* AlMe2Cl adsorbed on hydroxylated bixbyite Y2O3(111), with 3.1 bridging OH per nm², associative (non-dissociative) adsorption at 0.52 nm⁻²: r²SCAN+rVV10 shortest adsorbate–surface Cl–Y distance 2.88 Å, shortest adsorbate–surface Al–O distance 1.77 Å, largest-magnitude change in Al-Cl bond length on adsorption (signed) 0.206 Å, largest-magnitude change in Al-C bond length on adsorption (signed) 0.040 Å